DFT results

Within r2SCAN, Co5Ga4Ge (space group P4/mmm) is found to have a magnetic moment of 0.11 μB per atom.

Within r2SCAN, YSc2Ag4Si4 (space group Immm) is found to have a mean interband ε2 from 800 to 2500 nm of 20.

Cs2Ge4O7 (space group P-3m1) was studied in r2SCAN, where its formation energy equals -1.76 eV per atom.

γ-MgH2 was studied in r2SCAN, where its computed least direct gap equals 4.43 eV.

Within r2SCAN, Np-237 Moessbauer spectrometry of Ca3NpN4 (space group I4/mmm) is found to have an isomer shift against NpAl2 (Np) of -46 mm/s.

Within r2SCAN, Sr3Pd2Al (space group P2_1/c) is found to have a resistivity times mean free path along worst axis of 42.9 ×10⁻¹⁶ Ω m².

Within HSE06, Cs3Hg2F7 (space group I4/mmm) is found to have a computed least direct gap of 4.74 eV, a computed band gap with spin-orbit coupling of 2.98 eV and a computed least direct gap with spin-orbit coupling of 4.62 eV.

CrMnCo2 (space group P4/mmm) was studied in r2SCAN, where its magnetic moment equals 0.69 μB per atom.